DFT results

- rutile TiO2 with 2 La for Ti and 1 O vacancy in 8 formula units, lowest arrangement found, (110) film at 0% biaxial strain, space group P1: DFT (PBEsol) (remark: not checked against measurements; the rutile cell is partly reconstructed; for one orientation of the dopants) ΔE_strain relative to the unstrained structure 0.0 meV per formula unit, average in-plane normal stress (positive in tension) 0.0 GPa
- HfCl4 on an initially clean (110) surface of IrO2, coverage 0.83 per nm², reacted: split into HfCl3 (on Ir and O) and Cl (on Ir), 1 Hf-Cl bond opened: rev-vdW-DF2 (remark: the same calculation in r2SCAN+rVV10 missed its lab check; the thin slab distorts; other products may be lower) reactive chemisorption energy, gas-phase reference (negative = exothermic) -5.15 eV
- conversion of adsorbed CH2CCH and adsorbed oxygen into adsorbed CH2CC and adsorbed OH on Ir(211): RPBE//rev-vdW-DF2 (remark: not checked against measurements) energy change of the surface reaction, each species adsorbed on its own -0.18 eV
- gas-phase dissociative ionization e⁻ + In(CH2tBu)Cl2 → In(CH2tBu)Cl⁺ + Cl + 2 e⁻: B2GP-PLYP-D3(BJ)//ωB97X-D3(BJ) (remark: not checked against measurements) 0 K thermochemical limit for the reaction 10.41 eV